Q: What does hybrid DFT (HSE06) give for LaZnAlP$_{2}$O (P6$_{3}$mc, #186)?
A: The magnetic moment is 0.00 μB per atom.

Task: estimate the r2SCAN0 result for Y2W3O12 (P42/ncm).
Answer: magnetic moment 0.00 μB per atom

Task: estimate the DFT (r2SCAN) result for Ba2Pb2ZrO6 (R-3).
Answer: magnetic moment 0.00 μB per atom

Q: What does DFT (r2SCAN) give for BiSbO$_{3}$ (P4$_{1}$, #76)?
A: The magnetic moment is 0.00 μB per atom.

Task: estimate the DFT (r2SCAN) result for MgGa$_{2}$SnP$_{4}$ (I$\bar{4}$, #82).
Answer: magnetic moment 0.00 μB per atom

Task: estimate the DFT (r2SCAN) result for GaB4N5 (P3).
Answer: magnetic moment 0.00 μB per atom

Task: estimate the DFT (r2SCAN) result for YScSe2 (R-3m).
Answer: magnetic moment 0.00 μB per atom

Task: estimate the HSE06+D3 result for PdSnSe4 (P2/c).
Answer: magnetic moment 0.00 μB per atom